Relaxed structures from a DFT study of MoO2(acac)2 adsorbed on Mo(110) precovered with 9.1 CO per nm²

They can include metastable forms and reference structures, such as a clean host or a free molecule. Learned potentials proposed many of the starting structures, and made any amorphous part.

A slab (C26H14Mo101O22), relaxed in rev-vdW-DF2 with the first 50 atoms held:
163
Lattice="13.6343 0 0 -4.5448 12.8545 0 0 0 27.5" pbc="T T F"
Mo 0 0 6
Mo 2.727 0 6
Mo 5.454 0 6
Mo 8.181 0 6
Mo 10.907 0 6
Mo -0.909 2.571 6
Mo 1.818 2.571 6
Mo 4.545 2.571 6
Mo 7.272 2.571 6
Mo 9.998 2.571 6
Mo -1.818 5.142 6
Mo 0.909 5.142 6
Mo 3.636 5.142 6
Mo 6.363 5.142 6
Mo 9.089 5.142 6
Mo -2.727 7.713 6
Mo 0 7.713 6
Mo 2.727 7.713 6
Mo 5.454 7.713 6
Mo 8.181 7.713 6
Mo -3.636 10.284 6
Mo -0.909 10.284 6
Mo 1.818 10.284 6
Mo 4.545 10.284 6
Mo 7.272 10.284 6
Mo 0.909 1.286 8.226
Mo 3.636 1.286 8.226
Mo 6.363 1.286 8.226
Mo 9.089 1.286 8.226
Mo 11.816 1.286 8.226
Mo 0 3.856 8.226
Mo 2.727 3.856 8.226
Mo 5.454 3.856 8.226
Mo 8.181 3.856 8.226
Mo 10.907 3.856 8.226
Mo -0.909 6.427 8.226
Mo 1.818 6.427 8.226
Mo 4.545 6.427 8.226
Mo 7.272 6.427 8.226
Mo 9.999 6.427 8.226
Mo -1.818 8.998 8.226
Mo 0.909 8.998 8.226
Mo 3.636 8.998 8.226
Mo 6.363 8.998 8.226
Mo 9.089 8.998 8.226
Mo -2.727 11.569 8.226
Mo 0 11.569 8.226
Mo 2.727 11.569 8.226
Mo 5.454 11.569 8.226
Mo 8.181 11.569 8.226
Mo 0.013 0.003 10.448
Mo 9.987 2.569 10.442
Mo 12.713 2.576 10.427
Mo 0.891 5.136 10.4
Mo 3.607 5.132 10.449
Mo 9.094 5.155 10.383
Mo -2.703 7.706 10.446
Mo -0.012 7.702 10.419
Mo 5.456 7.709 10.442
Mo -0.889 10.276 10.447
Mo 1.818 10.294 10.445
Mo 7.268 10.272 10.414
Mo 6.368 12.838 10.42
Mo 5.459 0.007 10.472
Mo 8.187 0.012 10.479
Mo 1.784 2.575 10.471
Mo 4.562 2.604 10.466
Mo 7.266 2.582 10.468
Mo 6.357 5.146 10.466
Mo 11.814 5.136 10.454
Mo 2.731 7.715 10.463
Mo 8.193 7.729 10.471
Mo -3.622 10.27 10.464
Mo 4.546 10.259 10.457
Mo -1.815 12.852 10.467
Mo 3.685 1.313 12.54
Mo 9.156 1.173 12.619
Mo 11.822 1.258 12.635
Mo 8.16 3.858 12.623
Mo 10.922 3.892 12.622
Mo 1.866 6.473 12.644
Mo 3.644 8.967 12.607
Mo 9.125 9.025 12.616
Mo 2.79 11.538 12.585
Mo 8.194 11.532 12.608
Mo 0.822 1.235 12.653
Mo 0.008 3.825 12.696
Mo 2.71 3.894 12.71
Mo 5.334 3.85 12.725
Mo -0.874 6.426 12.677
Mo 4.562 6.445 12.673
Mo 7.282 6.402 12.692
Mo 10.032 6.463 12.688
Mo -1.802 9.037 12.738
Mo 0.949 9.114 12.7
Mo 5.514 11.507 12.694
Mo -2.642 11.646 12.7
Mo -0.009 11.585 12.675
Mo 6.441 1.377 12.781
Mo 6.402 8.977 12.773
O 4.977 0.364 13.867
C 8.02 2.508 13.992
C 1.763 10.28 14.1
O 1.504 0.159 14.254
C -2.849 9.911 14.319
O 3.073 2.3 14.364
C 7.961 5.621 14.427
C -0.154 5.721 14.447
C -0.717 8.469 14.392
C 7.515 8.546 14.436
C 5.197 9.42 14.377
O 7.855 1.371 14.532
C 0.247 2.952 14.503
C 2.411 7.173 14.467
C 4.946 12.083 14.548
C 11.257 1.541 14.565
C 10.828 4.294 14.625
C 5.285 6.452 14.557
C 10.43 7.048 14.594
C 8.007 11.699 14.642
C 3.818 3.477 14.693
O 2.247 11.082 14.89
Mo 3.3 0.269 15.049
C 5.247 3.202 15.017
H 5.838 4.101 15.236
H 2.09 4.586 15.482
O -0.462 8.368 15.532
O 4.783 9.437 15.476
O -3.121 10.098 15.452
O 0.291 2.66 15.631
O 8.11 5.381 15.566
O 0.016 5.613 15.601
O 2.551 7.461 15.591
O 7.853 8.462 15.552
O 11.057 1.59 15.707
O 5.463 6.498 15.711
O 10.535 7.243 15.731
O 4.771 12.245 15.683
C 3.085 4.241 15.783
O 10.817 4.391 15.775
O 7.98 11.732 15.796
C 5.489 2.207 16.008
O -0.544 11.512 15.965
H 3.665 5.104 16.119
O 4.678 1.237 16.25
H 2.946 3.551 16.636
O 2.068 0.441 16.659
H 7.346 3.11 16.66
C 6.636 2.331 16.962
H 7.151 1.365 17.065
H 0.565 9.411 17.195
C -0.497 11.269 17.253
H 1.573 10.844 17.385
C 0.62 10.387 17.697
C -2.413 12.726 17.809
H 6.224 2.597 17.95
C -1.417 11.796 18.155
H -4.443 12.665 18.394
C 1.044 0.251 18.761
H 0.905 1.341 18.76
H 0.612 10.246 18.783
H -1.38 11.443 19.184
H -3.308 12.743 19.777

A slab (C26H14Mo101O22), relaxed in rev-vdW-DF2 with the first 50 atoms held:
163
Lattice="13.6343 0 0 -4.5448 12.8545 0 0 0 27.5" pbc="T T F"
Mo 0 0 6
Mo 2.727 0 6
Mo 5.454 0 6
Mo 8.181 0 6
Mo 10.907 0 6
Mo -0.909 2.571 6
Mo 1.818 2.571 6
Mo 4.545 2.571 6
Mo 7.272 2.571 6
Mo 9.998 2.571 6
Mo -1.818 5.142 6
Mo 0.909 5.142 6
Mo 3.636 5.142 6
Mo 6.363 5.142 6
Mo 9.089 5.142 6
Mo -2.727 7.713 6
Mo 0 7.713 6
Mo 2.727 7.713 6
Mo 5.454 7.713 6
Mo 8.181 7.713 6
Mo -3.636 10.284 6
Mo -0.909 10.284 6
Mo 1.818 10.284 6
Mo 4.545 10.284 6
Mo 7.272 10.284 6
Mo 0.909 1.286 8.226
Mo 3.636 1.286 8.226
Mo 6.363 1.286 8.226
Mo 9.089 1.286 8.226
Mo 11.816 1.286 8.226
Mo 0 3.856 8.226
Mo 2.727 3.856 8.226
Mo 5.454 3.856 8.226
Mo 8.181 3.856 8.226
Mo 10.907 3.856 8.226
Mo -0.909 6.427 8.226
Mo 1.818 6.427 8.226
Mo 4.545 6.427 8.226
Mo 7.272 6.427 8.226
Mo 9.999 6.427 8.226
Mo -1.818 8.998 8.226
Mo 0.909 8.998 8.226
Mo 3.636 8.998 8.226
Mo 6.363 8.998 8.226
Mo 9.089 8.998 8.226
Mo -2.727 11.569 8.226
Mo 0 11.569 8.226
Mo 2.727 11.569 8.226
Mo 5.454 11.569 8.226
Mo 8.181 11.569 8.226
Mo 2.729 0.018 10.426
Mo 8.179 0.037 10.412
Mo 13.621 0.001 10.447
Mo 1.817 2.572 10.437
Mo 7.236 2.557 10.405
Mo 12.712 2.569 10.437
Mo 11.779 5.129 10.446
Mo -2.701 7.741 10.371
Mo 8.197 7.719 10.439
Mo 1.837 10.238 10.408
Mo -0.881 10.314 10.424
Mo 9.985 10.3 10.43
Mo 4.54 2.554 10.469
Mo 9.981 2.585 10.495
Mo 3.666 5.118 10.453
Mo 6.383 5.121 10.478
Mo 0.922 5.162 10.467
Mo 9.083 5.171 10.46
Mo 0.002 7.686 10.457
Mo 2.743 7.693 10.489
Mo 5.473 7.688 10.467
Mo 4.546 10.266 10.502
Mo 7.281 10.276 10.462
Mo 0.901 12.839 10.48
Mo 6.362 12.829 10.453
Mo -1.729 9.06 12.506
Mo 9.042 1.186 12.594
Mo 10.803 3.861 12.632
Mo 1.837 6.376 12.586
Mo 10.235 6.766 12.623
Mo 9.193 9.122 12.644
Mo 0.021 11.491 12.59
Mo -2.73 11.618 12.643
Mo 5.448 11.553 12.604
Mo 6.25 1.202 12.736
Mo 0.841 1.303 12.655
Mo 11.757 1.267 12.68
Mo 8.002 3.59 12.732
Mo 2.703 3.824 12.683
Mo 5.39 3.777 12.738
Mo -0.062 3.861 12.68
Mo 4.598 6.347 12.699
Mo 7.36 6.335 12.72
Mo 0.901 8.926 12.684
Mo 3.638 8.893 12.672
Mo 2.739 11.562 12.704
Mo 8.146 11.614 12.738
Mo 3.515 1.208 12.811
Mo -0.837 6.396 12.754
Mo 6.418 8.992 12.765
C 9.132 5.293 13.459
O 9.623 10.617 13.945
C 2.189 10.192 13.983
O -1.232 12.236 13.976
C 10.743 1.798 14.343
O 9.449 4.294 14.264
O -0.661 8.786 14.281
C 5.206 9.577 14.323
C 3.707 12.53 14.255
C -0.946 4.082 14.449
C 1.823 4.497 14.375
C 0 1.415 14.496
C 2.718 1.904 14.54
C 7.188 2.873 14.459
C 3.826 6.828 14.499
C 7.486 8.783 14.465
C 7.181 11.994 14.481
C 5.539 0.807 14.578
C 4.649 4.057 14.608
C 6.721 6.133 14.636
O 2.225 9.118 14.623
C -2.144 6.889 14.733
C -0.703 7.4 14.717
Mo -1.973 10.409 14.854
H 11.458 5.863 15.102
O 10.366 1.989 15.434
O 4.886 9.811 15.433
O 3.905 12.723 15.406
O 1.646 4.74 15.51
O -0.229 1.43 15.64
O 7.191 2.785 15.631
O -1.258 4.113 15.581
O 3.558 6.964 15.625
O 7.832 8.822 15.579
O 6.884 12.038 15.607
O 5.315 0.599 15.698
O 2.553 1.993 15.691
C 10.671 7.636 15.681
O 4.475 4.099 15.754
O 6.587 6.045 15.785
H 1.107 7.486 15.916
O -2.852 8.887 15.884
C 0.048 7.225 16.01
O -0.352 10.588 16.058
O -2.933 11.667 16.105
H 9.402 5.968 16.206
H -0.026 6.188 16.356
C 9.852 6.859 16.663
H -0.396 7.885 16.777
H 9.089 7.488 17.129
C -0.247 11.178 17.207
H 1.828 11.65 17.23
C -2.569 12.059 17.29
H 10.543 6.498 17.447
H 0.971 1.007 17.796
H 1.446 10.025 17.816
C 1.109 11.072 17.831
C -1.297 11.852 17.836
H 9.021 12.429 17.802
C -3.613 12.795 18.067
H -1.105 12.273 18.821
H 1.118 11.454 18.857
H -3.441 12.703 19.147

A slab (C26H14Mo101O22), relaxed in rev-vdW-DF2 with the first 50 atoms held:
163
Lattice="13.6343 0 0 -4.5448 12.8545 0 0 0 27.5" pbc="T T F"
Mo 0 0 6
Mo 2.727 0 6
Mo 5.454 0 6
Mo 8.181 0 6
Mo 10.907 0 6
Mo -0.909 2.571 6
Mo 1.818 2.571 6
Mo 4.545 2.571 6
Mo 7.272 2.571 6
Mo 9.998 2.571 6
Mo -1.818 5.142 6
Mo 0.909 5.142 6
Mo 3.636 5.142 6
Mo 6.363 5.142 6
Mo 9.089 5.142 6
Mo -2.727 7.713 6
Mo 0 7.713 6
Mo 2.727 7.713 6
Mo 5.454 7.713 6
Mo 8.181 7.713 6
Mo -3.636 10.284 6
Mo -0.909 10.284 6
Mo 1.818 10.284 6
Mo 4.545 10.284 6
Mo 7.272 10.284 6
Mo 0.909 1.286 8.226
Mo 3.636 1.286 8.226
Mo 6.363 1.286 8.226
Mo 9.089 1.286 8.226
Mo 11.816 1.286 8.226
Mo 0 3.856 8.226
Mo 2.727 3.856 8.226
Mo 5.454 3.856 8.226
Mo 8.181 3.856 8.226
Mo 10.907 3.856 8.226
Mo -0.909 6.427 8.226
Mo 1.818 6.427 8.226
Mo 4.545 6.427 8.226
Mo 7.272 6.427 8.226
Mo 9.999 6.427 8.226
Mo -1.818 8.998 8.226
Mo 0.909 8.998 8.226
Mo 3.636 8.998 8.226
Mo 6.363 8.998 8.226
Mo 9.089 8.998 8.226
Mo -2.727 11.569 8.226
Mo 0 11.569 8.226
Mo 2.727 11.569 8.226
Mo 5.454 11.569 8.226
Mo 8.181 11.569 8.226
Mo 1.804 2.57 10.417
Mo 7.297 2.575 10.394
Mo 10.005 2.56 10.443
Mo -1.809 5.125 10.439
Mo 9.111 5.14 10.448
Mo 3.639 5.173 10.427
Mo -0.006 7.695 10.427
Mo 5.458 7.73 10.427
Mo 8.143 7.711 10.42
Mo -0.888 10.259 10.432
Mo 6.377 12.836 10.449
Mo 9.083 12.85 10.404
Mo 2.72 0.009 10.511
Mo 5.43 0.002 10.452
Mo -0.887 2.567 10.461
Mo 4.525 2.575 10.503
Mo 0.927 5.131 10.464
Mo 6.354 5.133 10.46
Mo 2.738 7.728 10.464
Mo 10.881 7.683 10.452
Mo -3.626 10.307 10.47
Mo 1.805 10.303 10.459
Mo 4.557 10.258 10.47
Mo 7.278 10.283 10.452
Mo 3.635 12.825 10.46
Mo 6.349 1.241 12.639
Mo 5.436 3.87 12.572
Mo 4.542 6.439 12.636
Mo 7.286 6.454 12.576
Mo 9.987 6.46 12.578
Mo 3.647 8.977 12.598
Mo -2.66 11.535 12.6
Mo 2.76 11.546 12.587
Mo 0.892 1.266 12.736
Mo 3.703 1.306 12.74
Mo 9.079 1.291 12.673
Mo 11.776 1.293 12.657
Mo -0.047 3.879 12.694
Mo 8.148 3.87 12.669
Mo 10.892 3.865 12.673
Mo -0.917 6.437 12.678
Mo 1.801 6.411 12.676
Mo -1.752 9.046 12.704
Mo 9.105 9.03 12.707
Mo 0.965 9.051 12.682
Mo -0.015 11.582 12.681
Mo 5.461 11.559 12.698
Mo 2.757 3.892 12.755
Mo 6.341 8.952 12.762
Mo 8.183 11.605 12.773
O 1.323 2.873 13.926
O -3.844 12.442 13.97
C 5.631 0.071 14.066
C 3.577 5.114 14.114
C 7.147 4.655 14.242
C 7.827 8.074 14.233
C 8.163 1.906 14.373
C 9.958 4.519 14.361
C -1.877 6.986 14.377
C -0.803 9.578 14.43
C 1.989 9.563 14.356
C 4.487 11.997 14.412
C 11.017 1.781 14.471
C -0.848 4.379 14.487
C 1.101 6.778 14.546
C 5.334 8.95 14.516
C 9.968 9.555 14.465
C 7.227 11.323 14.546
O 4.163 5.904 14.866
O 0.583 12.115 14.855
O 3.345 1.556 14.987
Mo 1.348 1.185 15.21
H 5.586 2.813 15.167
O 6.825 4.964 15.334
O 7.864 7.753 15.378
O 7.928 2.047 15.515
O 9.737 4.781 15.481
O -2.225 7.106 15.49
O 2.27 9.79 15.472
O 4.121 12.081 15.523
O 10.776 1.956 15.603
O -0.975 4.441 15.648
O 4.991 8.877 15.625
O -0.656 9.735 15.585
O 10.125 9.797 15.596
O 0.922 6.883 15.693
O 7.061 11.17 15.693
O 13.259 0.918 16.135
C 4.086 1.66 16.101
C 5.052 2.773 16.127
H 4.498 3.722 16.227
O -2.547 12.512 16.404
O 1.576 2.701 16.549
H 5.78 2.683 16.939
C 3.944 0.777 17.149
C -1.524 12.558 17.175
H 10.963 0.292 17.339
C 12.917 1.176 17.371
C 0.915 3.003 17.616
H 1.027 5.117 17.675
H -0.396 10.895 17.877
C 11.863 0.305 17.967
H 4.678 0.838 17.952
H -2.167 10.711 18.037
H 7.689 12.123 18.005
C -0.144 2.221 18.094
C -1.335 11.417 18.118
C 1.344 4.262 18.295
H 2.441 4.303 18.366
H 11.607 0.64 18.978
H -0.593 2.487 19.049
H -1.247 11.797 19.148
H 0.897 4.364 19.29

A slab (C26H14Mo101O22, net moment 1.1 μB), relaxed in rev-vdW-DF2 with the first 50 atoms held:
163
Lattice="13.6343 0 0 -4.5448 12.8545 0 0 0 27.5" pbc="T T F"
Mo 0 0 6
Mo 2.727 0 6
Mo 5.454 0 6
Mo 8.181 0 6
Mo 10.907 0 6
Mo -0.909 2.571 6
Mo 1.818 2.571 6
Mo 4.545 2.571 6
Mo 7.272 2.571 6
Mo 9.998 2.571 6
Mo -1.818 5.142 6
Mo 0.909 5.142 6
Mo 3.636 5.142 6
Mo 6.363 5.142 6
Mo 9.089 5.142 6
Mo -2.727 7.713 6
Mo 0 7.713 6
Mo 2.727 7.713 6
Mo 5.454 7.713 6
Mo 8.181 7.713 6
Mo -3.636 10.284 6
Mo -0.909 10.284 6
Mo 1.818 10.284 6
Mo 4.545 10.284 6
Mo 7.272 10.284 6
Mo 0.909 1.286 8.226
Mo 3.636 1.286 8.226
Mo 6.363 1.286 8.226
Mo 9.089 1.286 8.226
Mo 11.816 1.286 8.226
Mo 0 3.856 8.226
Mo 2.727 3.856 8.226
Mo 5.454 3.856 8.226
Mo 8.181 3.856 8.226
Mo 10.907 3.856 8.226
Mo -0.909 6.427 8.226
Mo 1.818 6.427 8.226
Mo 4.545 6.427 8.226
Mo 7.272 6.427 8.226
Mo 9.999 6.427 8.226
Mo -1.818 8.998 8.226
Mo 0.909 8.998 8.226
Mo 3.636 8.998 8.226
Mo 6.363 8.998 8.226
Mo 9.089 8.998 8.226
Mo -2.727 11.569 8.226
Mo 0 11.569 8.226
Mo 2.727 11.569 8.226
Mo 5.454 11.569 8.226
Mo 8.181 11.569 8.226
Mo -0.889 2.553 10.425
Mo 4.541 2.589 10.448
Mo 10.021 2.586 10.443
Mo 0.892 5.105 10.39
Mo 9.084 5.141 10.434
Mo 11.805 5.12 10.432
Mo -2.704 7.7 10.414
Mo -0.006 7.702 10.432
Mo 2.727 7.719 10.431
Mo -0.912 10.275 10.442
Mo 1.79 10.261 10.43
Mo 4.569 10.318 10.438
Mo 3.622 12.834 10.393
Mo -1.819 12.851 10.437
Mo -0.001 0.003 10.46
Mo 5.443 0.003 10.457
Mo 10.889 0.008 10.502
Mo 7.248 2.542 10.471
Mo 1.834 2.565 10.459
Mo 3.649 5.154 10.475
Mo 6.361 5.177 10.507
Mo 5.435 7.718 10.484
Mo 8.168 7.733 10.487
Mo 7.286 10.316 10.458
Mo 9.995 10.261 10.474
Mo 1.769 6.381 12.542
Mo 6.356 1.312 12.592
Mo 10.91 3.815 12.555
Mo -0.922 6.42 12.639
Mo 7.315 6.463 12.601
Mo 10.008 6.458 12.615
Mo 9.157 8.957 12.607
Mo 3.595 9.125 12.578
Mo 2.717 11.536 12.597
Mo 11.809 1.184 12.696
Mo 0.935 1.292 12.688
Mo 3.661 1.323 12.683
Mo -0.031 3.841 12.668
Mo 2.727 3.906 12.703
Mo 8.226 3.963 12.729
Mo -1.817 8.995 12.705
Mo 6.359 9.111 12.691
Mo 8.125 11.505 12.674
Mo -2.708 11.581 12.682
Mo 0.016 11.598 12.666
Mo 5.364 11.599 12.653
Mo 9.085 1.343 12.802
Mo 5.451 3.916 12.793
Mo 4.598 6.635 12.818
Mo 0.905 9.028 12.761
C 2.406 7.803 13.81
C 8.001 0.181 13.995
O 6.157 7.461 13.989
O 7.886 9.817 13.991
C 9.006 5.162 14.096
C 6.417 2.999 14.35
C -1.085 4.415 14.311
C 9.741 2.337 14.435
C 1.884 4.685 14.383
O 3.576 7.924 14.412
C -2.697 9.544 14.439
C 11.799 0.255 14.491
C 0.327 2.054 14.478
C 3.271 2.106 14.527
C 4.76 4.81 14.477
C -1.223 7.158 14.516
C -3.389 12.261 14.459
C -0.43 12.294 14.525
C 0.523 9.641 14.648
O 9.67 5.912 14.816
O 2.681 12.426 14.755
O -1.471 4.484 15.417
Mo 6.558 8.965 15.427
O 5.368 10.627 15.448
O 9.961 2.643 15.548
O 6.688 2.677 15.451
O 1.648 4.993 15.49
O 0.189 2.217 15.625
O 4.596 5.126 15.593
O -3.041 9.606 15.559
O -3.569 12.362 15.611
O 7.263 12.804 15.618
O 3.206 2.308 15.673
O -1.284 7.298 15.67
O -0.511 12.443 15.678
O 0.463 9.782 15.8
O 7.795 7.513 16.039
H 9.362 0.225 16.062
C 4.602 10.964 16.455
O 5.214 8.153 16.626
O 7.511 10.072 16.785
C 4.558 12.395 16.871
H 2.821 6.985 16.984
H 8.116 5.232 17.076
H 9.805 5.759 17.222
C 8.38 7.356 17.188
C 4.13 8.641 17.161
C 3.868 10.009 17.175
H 3.582 12.661 17.294
C 8.776 5.963 17.56
C 8.323 9.751 17.748
H 5.325 12.526 17.655
C 3.22 7.636 17.78
H 3.052 10.37 17.8
H 9.578 11.448 17.879
C 8.681 8.434 18.029
H 2.383 8.11 18.304
H 3.781 6.982 18.463
C 8.861 10.909 18.52
H 8.742 5.838 18.65
H 8.055 11.617 18.761
H 9.302 8.241 18.902
H 9.37 10.587 19.436

A slab (C26H14Mo101O22), relaxed in rev-vdW-DF2 with the first 50 atoms held:
163
Lattice="13.6343 0 0 -4.5448 12.8545 0 0 0 32.5" pbc="T T F"
Mo 0 0 6
Mo 2.727 0 6
Mo 5.454 0 6
Mo 8.181 0 6
Mo 10.907 0 6
Mo -0.909 2.571 6
Mo 1.818 2.571 6
Mo 4.545 2.571 6
Mo 7.272 2.571 6
Mo 9.998 2.571 6
Mo -1.818 5.142 6
Mo 0.909 5.142 6
Mo 3.636 5.142 6
Mo 6.363 5.142 6
Mo 9.089 5.142 6
Mo -2.727 7.713 6
Mo 0 7.713 6
Mo 2.727 7.713 6
Mo 5.454 7.713 6
Mo 8.181 7.713 6
Mo -3.636 10.284 6
Mo -0.909 10.284 6
Mo 1.818 10.284 6
Mo 4.545 10.284 6
Mo 7.272 10.284 6
Mo 0.909 1.286 8.227
Mo 3.636 1.286 8.227
Mo 6.363 1.286 8.227
Mo 9.089 1.286 8.227
Mo 11.816 1.286 8.227
Mo 0 3.856 8.227
Mo 2.727 3.856 8.227
Mo 5.454 3.856 8.227
Mo 8.181 3.856 8.227
Mo 10.907 3.856 8.227
Mo -0.909 6.427 8.227
Mo 1.818 6.427 8.227
Mo 4.545 6.427 8.227
Mo 7.272 6.427 8.227
Mo 9.999 6.427 8.227
Mo -1.818 8.998 8.227
Mo 0.909 8.998 8.227
Mo 3.636 8.998 8.227
Mo 6.363 8.998 8.227
Mo 9.089 8.998 8.227
Mo -2.727 11.569 8.227
Mo 0 11.569 8.227
Mo 2.727 11.569 8.227
Mo 5.454 11.569 8.227
Mo 8.181 11.569 8.227
Mo 5.436 0.016 10.442
Mo 8.153 0.007 10.444
Mo 7.281 2.569 10.447
Mo 12.72 2.573 10.437
Mo -1.814 5.137 10.433
Mo 3.659 5.127 10.438
Mo 0.942 5.196 10.412
Mo 6.392 5.153 10.435
Mo -2.719 7.694 10.436
Mo -0.015 7.743 10.423
Mo 5.441 7.686 10.407
Mo -0.916 10.289 10.437
Mo 1.801 10.304 10.444
Mo 7.291 10.304 10.412
Mo 9.994 10.256 10.449
Mo 6.34 12.834 10.438
Mo -1.826 12.852 10.448
Mo 0.021 0.016 10.488
Mo 1.815 2.562 10.467
Mo 4.541 2.57 10.464
Mo 10 2.575 10.457
Mo 9.121 5.122 10.461
Mo 2.726 7.734 10.475
Mo 8.183 7.713 10.51
Mo 4.546 10.273 10.503
Mo 11.766 1.246 12.594
Mo 0.052 3.925 12.574
Mo -0.904 6.443 12.634
Mo 1.817 6.446 12.583
Mo 4.566 6.423 12.598
Mo 7.271 6.394 12.583
Mo 3.625 9.01 12.592
Mo 9.103 8.967 12.595
Mo 5.439 11.549 12.586
Mo 8.173 11.512 12.594
Mo 0.85 1.262 12.715
Mo 3.572 1.271 12.662
Mo 6.378 1.301 12.702
Mo 9.085 1.265 12.689
Mo 5.419 3.789 12.688
Mo 2.722 3.913 12.696
Mo 8.184 3.853 12.688
Mo 10.037 6.407 12.707
Mo -1.818 9.015 12.679
Mo 0.889 9.001 12.687
Mo -2.708 11.579 12.693
Mo -0.025 11.584 12.68
Mo 2.692 11.583 12.691
Mo 10.94 3.812 12.779
Mo 6.361 8.982 12.818
C -0.838 2.671 13.856
C 4.516 2.68 14.096
C 5.462 7.773 14.148
C 7.226 10.209 14.155
C 9.991 0.736 14.427
C 7.253 4.44 14.4
C 9.141 7.089 14.391
C 1.708 8.265 14.393
C 3.589 10.893 14.37
O 13.006 1.542 14.465
C 1.9 4.51 14.455
C -2.93 12.396 14.543
C 7.041 0.86 14.57
C 10.222 4.193 14.641
C -2.419 9.497 14.568
C 0.404 11.205 14.643
C -1.12 6.541 14.675
O 3.938 1.869 14.839
O 4.934 7.059 14.972
O 7.731 10.914 15.001
O 10.333 0.504 15.519
O 6.93 4.723 15.489
O 8.777 7.358 15.47
O 2.053 7.957 15.467
O 3.946 10.626 15.454
O 1.581 4.742 15.552
O 7.196 0.736 15.718
O -2.669 9.593 15.698
O -2.992 12.715 15.658
O 10.011 4.31 15.777
O -1.197 6.574 15.825
O 0.549 11.083 15.786
H 3.445 1.081 17.395
H 2.247 2.412 17.416
H 7.919 2.574 17.547
H 5.655 1.847 17.613
C 2.99 1.862 18.013
H 8.242 4.293 17.962
C 5.359 2.683 18.245
C 7.8 3.351 18.311
C 4.009 2.82 18.551
C 6.364 3.581 18.69
H 2.448 1.403 18.854
H 8.356 3.049 19.214
O 3.513 3.751 19.304
O 6.122 4.586 19.422
O 4.083 6.526 19.437
Mo 4.268 5.197 20.488
O 5.033 3.394 21.557
O 2.937 5.255 21.551
O 5.652 6.073 21.664
H 6.796 1.302 21.871
H 7.98 7.261 22.111
C 6.043 3.248 22.305
C 6.619 5.654 22.419
C 6.372 1.843 22.732
C 6.862 4.323 22.732
H 5.449 1.32 23.017
C 7.489 6.751 22.954
H 7.709 4.101 23.378
H 6.865 7.5 23.462
H 7.094 1.811 23.556
H 8.251 6.374 23.645
